DFT results

Within r2SCAN+rVV10, a Sb_Nb center in Nb2AlC MAX phase (P6_3/mmc) (1 in 16) is found to have an electronic density of states near the Fermi level (within about 0.4 eV) of 0.376 states/eV per atom.
The (010) surface of La2ZnIrO6 (P21/c) (11.5 Å film) was studied in r²SCAN, where its ionization energy equals 4.67 eV.
Within r2SCAN+SOC, a neutral V_Se center (next to 3 In and 1 Sb) in AgIn4SbSe8 (R3m) (28-atom cell, from the pure elements) (remark: doubtful: it includes the strain energy of another functional's geometry) is found to have an energy of formation of 1.30 eV.
The (110) surface of TiVO4 (C222_1) (4.6 Å film) was studied in WC, where its E_vac − E_CBM equals 5.07 eV.
Within HSE, Ru10Pd2Ga11Pb (P1) is found to have an electronic density of states near the Fermi level (within about 0.4 eV) of 0.279 states/eV per atom.
Within r²SCAN, Co substituting for Mo in A15 Mo3Ge (Pm-3n) (1 in 24) is found to have an electronic density of states near the Fermi level (within about 0.4 eV) of 0.516 states/eV per atom, a spin polarisation of the electronic states near the Fermi level of -1.09 % and a largest atomic spin magnetic moment of 1.733 Bohr magnetons.
Within PET-MAD-S 1.6 (machine-learned potential), a neutral V_Sc center in ScIn2S4 (Imma) (28-atom cell, from the pure elements) is found to have an energy of formation of 3.10 eV.
LaSc2BiO6 (Pmm2) was studied in DD-r2SCANH, where its theoretical widest DOS gap near the Fermi level E_F equals 5.220 eV and its theoretical HOMO-LUMO energy gap ΔE_HL equals 5.220 eV.
Within HSE, Sc3Cu2Ga9 (C2/m) is found to have an electronic density of states near the Fermi level (within about 0.4 eV) of 0.283 states/eV per atom.
A neutral H_i center in Ca3Ga5 (P2_1/m) (32-atom cell) was studied in DFT-LDA, where its electronic density of states near the Fermi level (within about 0.4 eV) equals 0.341 states/eV per atom.
CuNCO (P2_1/m) was studied in rev-vdW-DF2 (remark: doubtful), where its mean atomic volume equals 13.2 Å³/atom.
Within GGA-PBEsol, a Sb_Si center in BaScSi (P4/nmm) (1 in 8) is found to have an electronic density of states near the Fermi level (within about 0.4 eV) of 0.859 states/eV per atom.